{"formula": "CoFe", "sg": "Cm", "case": "+0.8% uniaxial strain along [100]", "xc": "DFT (LDA)", "net magnetic moment [μB per atom]": 2.21, "experiment": "unstrained CoFe (Pm-3m): saturation moment per atom = 2.5 μB (0 K)"}
{"formula": "EuCu12Zn", "sg": "Fm-3c", "xc": "PBE+U", "net magnetic moment [μB per atom]": 0.51}